{"formula": "BaP2S6", "sg": "C2/c", "xc": "r2SCAN+rVV10", "remark": "elastically unstable", "elastic modulus c46 [GPa]": -7.3}
{"formula": "Ti2CoB2", "sg": "Cmmm", "xc": "r2SCAN meta-GGA", "interband ε2 averaged over 800–2500 nm": 25}